Relaxed structures from a DFT study of an O vacancy near the interface of amorphous La2O3 on amorphous SiO2

They can include metastable forms and reference structures, such as a clean host or a free molecule. Learned potentials proposed many of the starting structures, and made any amorphous part.

A periodic cell (La36O123Si35, charge -1, net moment 1 μB), relaxed in HSE06:
194
Lattice="11 0 0 0 11 0 0 0 26.0342" pbc="T T T"
Si 1.325 3.911 0.045
O 4.588 5.694 0.036
La 4.874 10.481 0.157
O 0.963 8.164 0.336
O 5.731 8.024 0.368
La 1.368 0.889 0.49
O 7.455 10.767 0.661
O 10.005 0.411 0.834
La 8.69 3.031 0.791
O 2.67 3.379 0.838
O 0.078 3.297 0.868
La 10.336 6.451 0.923
O 2.958 10.371 1.123
La 2.832 6.991 1.355
O 6.259 3.387 1.57
O 8.811 4.986 2.23
La 7.251 8.976 2.49
O 0.94 6.094 2.58
O 9.541 8.302 2.553
O 5.377 10.471 2.558
La 6.473 5.348 2.808
O 8.579 2.019 2.866
O 1.308 0.984 2.953
O 4.107 5.716 2.958
La 10.056 0.062 3.285
La 6.271 1.569 3.312
La 2.679 3.852 3.302
O 2.71 8.25 3.36
La 3.082 10.54 3.465
O 6.408 7.492 4.073
O 4.128 2.386 4.163
La 9.579 3.903 4.226
La 0.266 7.641 4.161
O 8.018 10.201 4.424
O 6.988 4.079 4.588
O 0.971 3.639 4.855
O 0.517 9.899 4.859
La 4.007 7.146 4.956
O 10.102 1.642 5.055
O 3.537 4.969 5.647
O 10.033 5.776 5.649
O 6.266 1.351 5.734
La 1.204 1.492 5.739
O 3.178 10.574 5.917
O 1.773 7.36 5.986
La 5.288 3.471 6.122
La 7.416 8.528 6.061
La 8.403 1.009 6.438
La 1.376 5.151 6.678
O 5.271 8.186 6.874
La 1.51 9.468 7.055
O 8.661 3.105 7.568
O 7.404 10.314 7.645
La 4.946 10.657 7.558
O 10.643 10.912 7.62
O 1.392 2.743 7.69
La 8.804 5.616 7.728
O 8.759 7.88 7.846
O 6.335 5.055 8.047
O 5.042 2.061 8.248
O 10.945 5.271 8.607
O 2.863 10.813 8.704
La 4.956 6.881 8.958
La 9.326 9.779 9.104
La 10.52 2.938 9.203
La 6.954 3.061 9.23
La 3.012 2.29 9.352
O 5.059 9.118 9.787
O 8.926 1.364 9.981
O 8.606 4.531 10.152
La 1.119 6.172 10.45
O 0.144 8.518 10.54
O 1.196 3.616 10.694
La 2.84 9.772 10.786
O 6.165 6.609 11.098
O 3.182 7.14 11.087
O 2.57 1.054 11.204
O 4.126 3.672 11.421
O 8.479 9.817 11.38
O 6.492 2.302 11.503
La 6.366 8.865 11.663
La 8.54 1.16 12.136
La 8.024 5.368 12.115
Si 5.349 3.094 12.319
O 4.813 10.471 12.433
La 1.968 2.659 12.61
La 10.261 8.773 12.64
La 4.264 6.047 12.71
O 10.648 6.282 12.659
O 10.982 1.496 12.994
O 1.55 9.634 13.046
O 5.981 4.387 13.058
O 8.806 3.377 13.23
O 1.941 5.104 13.207
O 4.608 2.049 13.369
O 8.181 7.609 13.353
Si 4.702 0.444 13.689
Si 0.56 5.644 13.838
O 5.681 7.665 13.856
O 9.476 10.71 13.966
Si 10.572 0.796 14.401
O 3.306 0.186 14.474
Si 2.026 10.179 14.469
O 6.047 0.297 14.623
O 10.748 4.478 14.644
Si 7.119 7.734 14.577
Si 9.441 3.488 14.695
O 0.922 6.821 14.951
O 0.841 0.083 15.158
O 9.931 2.045 15.278
O 3.513 6.359 15.412
O 2.479 8.896 15.373
O 7.326 9.129 15.393
O 8.287 4.103 15.681
O 7.426 6.581 15.688
Si 2.216 7.362 15.749
Si 6.683 10.508 15.891
O 5.648 4.772 16.163
Si 7.248 5.136 16.36
Si 4.238 5.428 16.583
O 7.797 0.403 16.661
O 5.474 10.223 16.927
O 3.131 4.308 16.961
O 2.092 7.324 17.366
O 0.988 2.893 17.716
O 4.491 6.419 17.837
Si 8.29 1.142 18.004
O 7.594 5.148 17.959
O 9.898 1.336 18.083
O 7.573 2.583 18.18
Si 2.394 3.536 18.178
Si 3.342 7.423 18.407
O 3.917 8.904 18.538
Si 5.192 9.872 18.467
O 3.414 2.371 18.62
Si 10.759 2.551 18.721
O 9.773 3.833 18.863
Si 8.152 3.932 18.877
O 6.515 9.152 19.107
O 4.829 0.226 19.272
O 7.878 0.325 19.321
O 1.979 4.532 19.394
Si 3.764 1.312 19.787
O 2.884 6.923 19.843
Si 7.613 9.92 20.031
O 0.359 2.177 20.184
O 2.422 0.551 20.263
O 9.053 9.203 20.256
O 7.678 4.041 20.414
Si 2.513 5.528 20.551
O 4.4 2.174 20.997
Si 1.091 1.026 21.07
O 3.839 4.816 21.116
O 0.36 8.232 21.217
O 0.041 10.818 21.152
Si 10.271 9.419 21.334
O 6.861 10.188 21.423
O 1.478 5.943 21.733
Si 4.409 3.525 21.882
Si 7.483 3.798 21.999
O 5.902 3.852 22.337
Si 1.357 7.494 22.27
O 2.896 8.055 22.267
O 1.606 1.587 22.493
O 8.029 2.342 22.495
O 8.178 4.981 22.825
O 9.567 9.435 22.77
Si 6.314 10.101 22.912
O 4.771 9.668 23.068
O 3.527 3.299 23.214
Si 3.89 8.364 23.49
O 6.376 0.557 23.609
O 7.19 9.039 23.746
Si 2.43 2.193 23.764
O 0.836 7.795 23.76
Si 7.569 1.645 23.905
O 4.907 7.194 23.902
Si 8.768 8.71 23.948
O 9.011 7.135 23.959
Si 8.332 5.687 24.275
O 8.787 0.83 24.609
O 1.342 3.013 24.658
O 3.286 1.286 24.772
O 3.038 8.701 24.831
O 0.943 10.347 24.79
O 7.022 2.732 24.923
O 6.908 5.987 24.994
Si 1.342 8.84 24.972
O 9.238 4.931 25.325
Si 5.543 6.783 25.373
O 9.197 9.294 25.386
La 4.867 3.323 25.815
O 1.341 5.485 25.908
Si 8.862 10.811 25.922

A periodic cell (La36O123Si35), relaxed in HSE06:
194
Lattice="11 0 0 0 11 0 0 0 26.0342" pbc="T T T"
Si 1.33 3.873 0.076
La 4.883 10.435 0.087
O 5.664 8.096 0.262
O 0.961 8.163 0.325
La 1.305 0.859 0.474
O 7.388 10.791 0.58
O 9.947 0.399 0.848
La 8.682 2.992 0.783
O 0.079 3.241 0.879
O 2.694 3.35 0.859
La 10.308 6.454 0.913
O 3.003 10.479 1.094
La 2.793 6.968 1.381
O 6.08 3.265 1.571
O 8.774 4.959 2.202
La 7.232 8.988 2.472
O 5.373 10.578 2.456
O 0.877 6.113 2.585
O 9.497 8.312 2.568
La 6.465 5.292 2.836
O 1.266 0.909 2.926
O 8.592 2.035 2.859
O 4.109 5.702 2.926
La 10.044 0.046 3.307
La 2.747 3.796 3.349
O 2.746 8.266 3.35
La 6.347 1.518 3.483
La 3.103 10.579 3.462
O 6.398 7.48 4.025
O 4.07 2.2 4.154
La 9.646 3.883 4.194
La 0.215 7.612 4.198
O 7.903 10.271 4.345
O 6.935 4.015 4.582
O 0.989 3.593 4.849
La 4.002 7.136 4.95
O 0.444 9.862 4.916
O 10.086 1.636 5.073
O 3.547 4.906 5.57
O 10.044 5.746 5.622
O 6.301 1.381 5.833
La 1.197 1.469 5.787
O 3.159 10.526 5.925
O 1.775 7.333 5.983
La 7.411 8.558 6.046
La 5.298 3.487 6.215
La 8.461 1.035 6.551
La 1.4 5.127 6.689
O 5.288 8.178 6.858
La 1.499 9.442 7.055
O 8.689 3.131 7.593
La 4.943 10.636 7.61
O 10.64 10.944 7.63
O 1.399 2.74 7.706
La 8.826 5.615 7.723
O 7.415 10.29 7.653
O 8.83 7.894 7.752
O 6.333 5.037 8.017
O 5.047 2.052 8.3
O 10.956 5.272 8.607
O 2.844 10.757 8.716
La 5.012 6.871 8.958
La 9.354 9.74 9.103
La 10.531 2.958 9.244
La 6.976 3.057 9.28
La 3.02 2.311 9.388
O 5.068 9.129 9.765
O 8.892 1.392 9.972
O 8.606 4.552 10.163
La 1.152 6.149 10.482
O 0.184 8.507 10.504
O 1.214 3.631 10.712
La 2.849 9.784 10.828
O 6.172 6.613 11.111
O 3.183 7.186 11.101
O 2.571 1.071 11.219
O 4.135 3.68 11.43
O 8.504 9.81 11.359
O 6.502 2.311 11.534
La 6.378 8.873 11.662
La 8.547 1.157 12.147
La 8.033 5.378 12.145
Si 5.353 3.107 12.341
O 4.827 10.489 12.423
La 1.979 2.667 12.647
La 10.273 8.769 12.636
La 4.273 6.071 12.725
O 10.631 6.285 12.674
O 10.992 1.497 12.993
O 1.552 9.637 13.049
O 5.981 4.402 13.076
O 8.819 3.372 13.226
O 1.939 5.126 13.178
O 8.181 7.637 13.344
O 4.605 2.059 13.382
Si 4.715 0.451 13.691
Si 0.561 5.646 13.84
O 5.686 7.691 13.852
O 9.495 10.699 13.955
Si 10.584 0.791 14.401
O 3.32 0.178 14.471
Si 2.037 10.176 14.474
O 6.069 0.306 14.611
O 10.775 4.454 14.633
Si 7.124 7.752 14.578
Si 9.454 3.481 14.693
O 0.927 6.814 14.956
O 0.854 0.085 15.16
O 9.931 2.034 15.275
O 3.521 6.351 15.411
O 2.488 8.887 15.368
O 7.335 9.139 15.403
O 8.305 4.112 15.672
O 7.434 6.581 15.666
Si 2.224 7.355 15.751
Si 6.691 10.522 15.892
O 5.664 4.773 16.169
Si 7.263 5.142 16.356
Si 4.249 5.422 16.586
O 7.804 0.412 16.668
O 5.466 10.246 16.91
O 3.14 4.301 16.959
O 2.1 7.322 17.367
O 0.991 2.886 17.735
O 4.498 6.417 17.837
Si 8.294 1.158 18.009
O 7.624 5.165 17.95
O 9.903 1.34 18.105
O 7.585 2.603 18.172
Si 2.4 3.535 18.179
Si 3.352 7.426 18.404
Si 5.195 9.882 18.449
O 3.925 8.908 18.529
O 3.422 2.375 18.63
Si 10.769 2.549 18.75
O 9.784 3.833 18.9
Si 8.164 3.948 18.877
O 6.528 9.163 19.071
O 4.838 0.228 19.271
O 7.866 0.352 19.33
O 1.984 4.538 19.389
Si 3.774 1.311 19.79
O 2.895 6.932 19.843
Si 7.612 9.931 20.007
O 0.374 2.171 20.214
O 9.056 9.226 20.236
O 2.437 0.547 20.275
O 7.66 4.062 20.409
Si 2.521 5.533 20.54
O 4.41 2.171 21.007
Si 1.112 1.016 21.091
O 3.847 4.819 21.108
O 0.332 8.214 21.204
O 0.06 10.808 21.181
Si 10.264 9.419 21.323
O 6.849 10.167 21.401
O 1.494 5.946 21.731
Si 4.41 3.53 21.876
Si 7.472 3.824 21.991
Si 1.345 7.496 22.247
O 2.864 8.113 22.232
O 5.895 3.868 22.355
O 1.646 1.552 22.524
O 8.024 2.377 22.505
O 8.159 5.011 22.822
O 9.552 9.416 22.759
Si 6.315 10.098 22.889
O 4.762 9.698 23.073
O 3.526 3.316 23.215
Si 3.871 8.388 23.444
O 6.394 0.549 23.591
O 7.173 9.022 23.728
Si 2.466 2.184 23.781
O 4.891 7.202 23.812
O 0.839 7.777 23.75
Si 7.555 1.662 23.896
Si 8.754 8.707 23.942
O 9.004 7.134 24.018
Si 8.306 5.687 24.283
O 8.793 0.877 24.608
O 1.366 2.978 24.687
O 3.365 1.325 24.808
O 3.045 8.703 24.815
O 0.946 10.333 24.772
O 6.964 2.711 24.937
O 6.865 5.989 24.99
Si 1.343 8.824 24.952
O 9.189 4.908 25.337
Si 5.506 6.831 25.294
O 9.175 9.315 25.373
La 4.846 3.479 25.755
O 1.325 5.447 25.944
Si 8.823 10.827 25.896
O 4.532 5.758 25.996

A periodic cell (La72O247Si70, charge +2), relaxed in HSE06:
389
Lattice="11 11 0 -11 11 0 0 0 26.0342" pbc="T T T"
Si 1.451 3.854 0.036
La 5.018 10.384 0.071
La -6.084 10.455 0.064
Si 1.25 14.926 0.168
O -5.288 8.112 0.273
O 5.694 8.069 0.262
O 0.95 8.152 0.32
O 0.96 19.227 0.31
La 1.393 11.834 0.435
La -9.634 11.812 0.462
O 7.45 10.717 0.647
O -3.577 10.93 0.556
La -2.107 2.932 0.73
O 2.795 3.306 0.828
O 9.995 11.427 0.823
O -1.011 11.472 0.815
La -2.351 14.086 0.751
O 0.2 3.257 0.876
La -0.625 6.377 0.882
O 2.658 14.397 0.855
La -0.756 17.585 0.88
O 3.112 10.441 1.043
O -7.958 10.403 1.098
O 0.054 14.339 1.095
La 2.849 7.041 1.335
La 2.739 18.032 1.377
O -4.839 14.276 1.498
O 5.562 14.356 1.789
O -2.165 4.869 2.132
O -2.248 16.09 2.141
La -3.652 9.081 2.375
O -5.608 10.674 2.431
O -1.494 8.085 2.517
O 5.442 10.535 2.47
O 0.989 6.073 2.562
La 7.277 8.967 2.6
O 0.738 17.108 2.599
O -1.432 19.438 2.623
La -4.449 5.452 2.678
O 8.538 13.036 2.794
La -4.578 16.316 2.838
O 4.088 5.786 2.896
O -9.738 11.788 2.875
O 1.378 11.825 2.866
O -2.334 13.183 2.918
O 4.207 16.901 2.898
La 3.226 14.817 3.209
La 2.634 3.952 3.262
La 10.066 10.993 3.297
La -0.848 11.201 3.286
O 2.695 8.264 3.395
La 3.226 10.517 3.405
La -7.831 10.59 3.445
La -4.54 12.621 3.395
La 6.328 12.577 3.401
O 2.653 19.292 3.384
La -0.715 15.02 3.787
O -4.525 7.591 3.886
O 6.405 7.472 4.135
La 0.235 7.605 4.132
La -1.491 3.867 4.221
O -2.98 10.382 4.207
O 3.972 12.965 4.228
La 0.318 18.646 4.25
O -7.455 13.126 4.392
O -3.992 4.293 4.499
O 7.928 10.211 4.488
O -4.749 14.94 4.476
O 0.882 3.667 4.716
O 1.448 14.725 4.668
La -6.856 7.224 4.91
O 0.238 9.82 4.925
O -0.878 1.623 5.016
La 3.989 7.129 4.994
O -0.574 12.815 5.002
O 0.399 20.899 4.985
O 3.385 4.98 5.513
La 1.667 12.587 5.522
O -0.689 16.637 5.523
La 1.362 1.497 5.584
O -0.947 5.777 5.627
O 6.599 12.693 5.646
O 3.864 16.004 5.598
O -4.612 12.475 5.696
La -3.407 8.538 5.919
O 3.095 10.533 5.966
O 1.781 7.382 6.141
O -7.89 10.608 6.069
La -6.135 14.184 6.133
O 1.928 18.345 6.094
La 7.419 8.53 6.171
La -2.426 12.119 6.294
La 5.602 14.662 6.289
La 1.244 5.114 6.526
La 8.528 11.955 6.476
O -5.508 8.123 6.722
La 1.707 16.086 6.691
O 5.276 8.079 7.019
La 1.263 9.495 7.028
La 1.492 20.425 7.103
O -3.446 10.345 7.394
O 1.805 2.829 7.547
O -2.132 3.079 7.624
O 1.734 13.692 7.567
O -2.214 14.116 7.626
O -2.065 7.917 7.723
O 7.372 10.284 7.68
La -5.948 10.378 7.717
La -1.822 16.591 7.664
O -1.966 18.922 7.73
La 4.822 10.475 7.761
O -0.235 0.258 7.885
La -2.11 5.628 7.875
O -0.481 11.213 7.909
O -4.547 4.981 8.106
O 5.209 13.02 8.304
O -5.905 12.659 8.406
O -5.923 15.514 8.445
O 0.107 16.175 8.545
O 0.08 5.207 8.571
O -7.884 9.38 8.723
O 2.725 10.071 8.688
O 3.053 16.278 8.847
La -0.275 13.443 8.948
La -0.199 2.59 9.008
La 4.872 6.791 9.143
La -6.033 6.867 9.071
La -1.915 9.767 9.135
La 9.411 9.849 9.196
La -4.002 13.983 9.172
La -7.631 13.806 9.347
La 3.308 13.865 9.337
La 7.192 13.976 9.333
O -5.135 8.989 9.602
O 5.048 9.173 9.904
O -2.887 15.952 9.86
O 9.019 12.409 10.078
O -2.128 12.517 10.058
O -2.367 4.695 10.2
La 1.371 16.851 10.42
O 0.225 19.912 10.544
O 1.202 3.63 10.624
La 0.801 6.038 10.607
O -0.125 8.338 10.586
O 1.205 14.521 10.6
O 3.052 6.787 10.69
O -8.476 12.14 10.778
La -8.45 9.751 10.891
La 2.876 9.912 10.887
O 2.703 12.174 10.911
O 3.253 18.282 11.098
O -4.898 6.564 11.21
O 5.987 6.694 11.184
O 8.502 9.844 11.401
O -2.551 9.911 11.449
O -4.486 13.523 11.496
O -6.925 14.768 11.549
O 4.177 14.783 11.508
O 6.56 13.405 11.605
La -4.628 8.876 11.751
La 6.377 8.95 11.754
La -3.066 16.409 12.022
La -2.996 5.375 12.216
La -2.499 12.221 12.207
La 8.624 12.205 12.257
O -6.285 10.487 12.359
Si -5.651 14.185 12.387
Si 5.385 14.164 12.417
La 1.975 2.586 12.474
O 4.814 10.542 12.488
La 2 13.584 12.531
O -0.38 17.299 12.547
La 4.17 6.073 12.709
La -0.82 8.789 12.693
La -0.754 19.771 12.679
O -0.468 6.228 12.762
La 4.288 17.109 12.793
O 1.543 9.668 13.037
O 0.025 12.474 12.976
O 1.882 16.071 13.034
O 0.054 1.475 13.093
O -9.523 9.677 13.132
O -5.09 15.494 13.147
O 1.839 5.073 13.166
O -2.176 14.473 13.158
O 5.979 15.427 13.215
O -2.146 3.38 13.313
O -6.359 13.036 13.334
O -2.902 18.624 13.333
O -2.871 7.637 13.382
O 4.58 13.091 13.385
Si -6.306 11.424 13.649
Si 0.538 16.662 13.725
Si 4.692 11.5 13.758
Si 0.508 5.613 13.91
O 5.598 7.715 13.85
O -5.345 7.67 13.979
O 9.529 10.694 14.016
O -1.554 10.766 13.982
O -7.703 11.213 14.449
Si -0.431 11.83 14.403
Si -0.381 0.776 14.503
Si -8.965 10.185 14.544
Si 2.001 10.197 14.483
O -4.935 11.213 14.529
O 3.256 11.24 14.468
Si 7.04 7.757 14.576
Si -1.569 14.567 14.645
O -0.263 15.552 14.605
Si -3.888 7.729 14.658
O 6.013 11.367 14.704
Si -1.548 3.477 14.8
O -0.252 4.477 14.787
O 0.967 17.86 14.797
O 0.917 6.841 14.939
O 0.807 11.082 15.173
O -1.079 13.116 15.211
O -1.064 2.017 15.345
O -10.133 11.063 15.286
O 3.486 6.356 15.399
O -8.444 8.873 15.355
O 2.478 8.905 15.351
O 7.259 9.166 15.368
O 3.487 17.289 15.396
O -3.639 9.118 15.464
O -2.747 15.149 15.614
O -3.535 6.548 15.72
O -3.654 17.611 15.678
Si 2.221 18.339 15.701
O -2.722 4.063 15.769
Si 2.205 7.374 15.753
Si -4.322 10.509 15.873
Si 6.662 10.538 15.949
O -5.388 15.761 16.164
O 5.651 15.766 16.206
Si -3.793 16.154 16.332
Si -3.754 5.12 16.426
Si 4.204 5.422 16.584
O -3.243 11.46 16.616
Si 4.225 16.396 16.6
O 7.81 11.407 16.691
O -5.561 10.252 16.876
O 3.077 4.319 16.953
O 5.472 10.271 17.005
O 3.138 15.261 16.979
O 2.047 18.307 17.311
O 2.073 7.346 17.363
O 0.982 13.865 17.722
O 0.907 2.937 17.76
O 4.462 6.424 17.826
O 4.446 17.425 17.825
O -3.407 16.175 17.916
O -3.43 5.148 18.028
Si -2.743 12.168 17.977
Si 8.267 12.154 18.048
O -1.134 12.348 18.052
O -1.131 1.353 18.162
Si 2.345 3.542 18.171
O -3.449 13.611 18.162
O 7.533 13.585 18.228
Si 2.384 14.507 18.195
Si 3.322 7.432 18.408
Si -5.839 9.879 18.415
Si 3.291 18.438 18.364
O -7.123 8.917 18.475
O 3.888 8.915 18.545
Si 5.16 9.887 18.534
O -7.642 13.357 18.578
O 3.388 13.346 18.679
Si -0.266 13.549 18.71
Si -0.278 2.569 18.81
O -1.235 14.848 18.829
Si -2.853 14.964 18.837
O -1.296 3.82 19.025
Si -2.915 3.925 18.962
O -4.514 9.156 19.052
O 6.47 9.144 19.176
O -6.186 11.232 19.229
O -3.16 11.332 19.281
O 7.828 11.326 19.347
O 1.975 4.53 19.405
O 4.782 11.212 19.383
O 1.962 15.522 19.394
Si -7.252 12.312 19.743
O 2.867 6.929 19.844
O 2.814 17.954 19.801
Si 3.716 12.311 19.871
Si -3.415 9.92 19.978
Si 7.592 9.921 20.057
O 0.378 2.181 20.248
O -1.971 9.218 20.229
O 0.3 13.177 20.188
O 9.036 9.211 20.264
O -8.572 11.534 20.252
O 2.372 11.567 20.368
O -3.332 15.105 20.37
O -3.479 4.021 20.48
Si 2.5 5.533 20.549
Si 2.501 16.548 20.515
O -6.602 13.193 20.939
O 3.823 4.835 21.141
Si -9.883 12.002 21.087
Si 1.015 12.055 21.119
O 4.327 13.2 21.086
O 3.861 15.872 21.065
O 0.34 8.25 21.192
O -0.027 10.839 21.217
O 0.34 19.221 21.206
O 0.048 21.809 21.172
Si -0.769 9.418 21.321
Si -0.736 20.417 21.325
O -4.163 10.162 21.382
O 6.874 10.217 21.469
O 1.459 5.95 21.727
O 1.493 16.944 21.727
Si -6.579 14.526 21.842
Si 4.31 14.586 21.911
Si -3.514 14.841 21.943
Si -3.646 3.839 22.071
Si 1.331 7.502 22.234
O 2.863 8.09 22.241
Si 1.358 18.495 22.237
O 2.887 19.093 22.228
O -5.091 14.868 22.31
O -2.95 13.391 22.432
O -9.316 12.506 22.52
O 5.782 14.86 22.497
O 1.481 12.655 22.554
O 7.925 13.418 22.633
O -2.958 5.064 22.85
O -1.471 9.353 22.762
O -2.825 16.017 22.792
O -1.438 20.424 22.77
Si -4.688 10.126 22.872
Si 6.306 10.102 22.935
O -6.241 9.724 23.071
O 4.761 9.671 23.109
O -7.416 14.258 23.206
O 3.322 14.473 23.196
Si -7.102 8.39 23.433
Si 3.874 8.348 23.451
O -4.585 11.588 23.555
O 0.814 7.769 23.74
O 6.331 11.537 23.692
O 0.852 18.778 23.743
O -6.049 7.23 23.81
O 4.919 7.179 23.808
O 7.187 9.049 23.786
O -3.845 9.068 23.752
Si -3.404 12.691 23.832
Si -8.481 13.127 23.763
Si 2.309 13.311 23.788
Si -2.229 19.712 23.948
Si -2.275 8.724 23.979
Si 7.49 12.653 24.002
O -1.995 18.138 24.012
O -2.066 7.148 24.142
Si -2.742 5.682 24.328
Si -2.668 16.676 24.254
O -2.159 11.917 24.542
O 8.76 11.854 24.639
O 1.431 2.94 24.671
O -10.007 10.352 24.721
O 3.042 8.628 24.826
O -7.934 8.681 24.807
O 0.984 10.316 24.77
O -7.584 12.272 24.801
O 3.273 12.467 24.772
O 1.207 14.023 24.777
Si 1.343 8.795 24.941
O -3.976 13.76 24.866
Si 1.366 19.838 24.919
O -4.109 16.953 24.98
O -4.172 5.92 25.101
O 6.921 13.636 25.126
O -1.802 4.857 25.293
Si -5.506 6.85 25.315
Si 5.54 6.807 25.286
O -1.759 15.915 25.302
O 9.233 9.293 25.383
O -1.835 9.379 25.385
La -6.091 14.487 25.67
La 4.761 14.528 25.702
O 1.448 5.428 25.91
Si 8.86 10.794 25.919
Si -2.141 10.915 25.859
O 4.567 5.743 26.002
O 1.264 16.498 26.003
O 4.451 16.821 25.986
